Formula; Space group; System; Theory; Result
HgAgAu₅Pd₂; Cm; -; DFT-r2SCAN; "electronic DOS in a window of about ±0.4 eV centered on the Fermi energy 0.325 states/eV per atom; excess enthalpy over a mechanical mixture of C2/m Pd₂Au₅Ag₂ and C2/m Pd₂Au₅Hg₂ 2.257 meV/atom"
SnInSb; P6₃mc; Mg on the In site, Mg doping level: 12.5%; DFT-PBEsol; electronic DOS in a window of about ±0.4 eV centered on the Fermi energy 0.361 states/eV per atom
RhLaSi; P2₁3; Sn on the Si site, 1 of 8 replaced; DFT-HSE06; electronic DOS in a window of about ±0.4 eV centered on the Fermi energy 0.317 states/eV per atom
Pb₂Mo₆Nb₆SiGe; R3; -; r2SCAN+SOC; electronic DOS in a window of about ±0.4 eV centered on the Fermi energy 0.438 states/eV per atom